r²SCAN+rVV10 with HSE06 band edges run on F-43m LiZnN(110) on Pnma Ca3AsN(100) finished: valence offset (film less substrate) = -0.322 eV, conduction offset (film less substrate) = -0.0531 eV
a dielectric-dependent hybrid + spin-orbit coupling run on KxAg1−xSbO3 (x = 0.5)/KTaO3 interface (substrate: SrTiO3(001)) (remark: this method failed a lab check: barrier for electrons) finished: electron barrier from the first layer into the second = 1.99 eV
r²SCAN+rVV10 run on P63/mmc Co(0001) on P63/mmc CuS(0001), fit 2 finished: work of separation = 2.12 J/m², shortest distance across = 2.26 Å
r²SCAN+rVV10 run on Fm-3m Al(100) on Pmmn CuTe(001) finished: work of separation = 0.363 J/m², shortest distance across = 2.89 Å, contact potential = -0.405 eV
r²SCAN+rVV10 run on cubic TaN(100)/Te(10-10) junction (remark: this method failed a lab check: work of separation) finished: work of separation = 1.90 J/m²
r²SCAN run on Ni3CoSi4 (Pm) finished: formation energy = -0.5 eV/atom
r²SCAN+rVV10 run on Im-3m Cr(100) on P213 RuSi(100) (remark: this method failed a lab check: work of separation) finished: work of separation = 2.95 J/m²
r²SCAN+rVV10 run on Al(110)/BaH2(100) junction finished: shortest distance across = 1.73 Å, interface dipole = 1.31 eV
r²SCAN+rVV10 run on hexagonal GaN(11-20)/Fe2O3(01-12) junction finished: work of separation = 2.67 J/m², shortest distance across = 1.91 Å, interface dipole = -0.0571 eV
r²SCAN+rVV10 run on Sb2Te(0001)/ZnTe(111)B junction finished: shortest distance across = 3.78 Å, interface dipole = -0.0428 eV
r²SCAN+rVV10 run on Pd(001)–WC-terminated W2C(110) interface finished: work of separation = 4.18 J/m², work of adhesion (at most twice the metal's surface energy) = 4.18 J/m², contact angle = 5.83 degrees, spacing = 1.57 Å
G0W0 with spin-orbit coupling run on GaAsO4 (gallium orthoarsenate) (P6222) finished: theoretical band gap = 6.8 eV